Ca2SnTe3 in P-3m1; DFT-r2SCAN (remark: doubtful); CBM effective mass: 0.26 mₑ
Cu3ClI2 in Imm2; DFT-PBEsol; mh* (harmonic average over directions): 0.469 mₑ; Voigt–Reuss–Hill shear modulus: 14.23 GPa; polycrystalline Young's modulus (Hill): 39.05 GPa; Poisson's ratio (Voigt–Reuss–Hill average): 0.372; isotropic aggregate VP: 3.538 km s⁻¹
Ag2AsOF5 in Imm2, +2% biaxial strain in the (001) plane; DFT-HSE06; cell volume per atom: 18.3 Å³/atom
orthorhombic Rb2NaFeBr6 in Immm, ferromagnetic alignment; B3LYP; largest single-site spin moment (m_max): 3.937 μ_B